We ran r²SCAN on hydrogen at an interstitial site (H_i) in tungsten silicide (WSi2) [I4/mmm] (most stable position, H coordination: 2 Si + 2 W) and found that its closest H-Si contact is 1.80 Å, its closest H-W contact is 1.85 Å and its distance from H to the nearest ideal Si lattice site is 1.65 Å.